Calculated properties

Calculations on interstitial Pt in wurtzite GaN (P63mc) (charge +4, atom: Ga with 4 N at 1.82 to 2.19 Å, 1 Pt at 2.45 Å and 1 Ga at 2.61 Å, 2.5 Å from the defect) with r2SCAN yield a Bader charge of Ga (ground state) of 1.59 e and a change in the Bader charge of Ga (from the perfect crystal) of -0.02 e.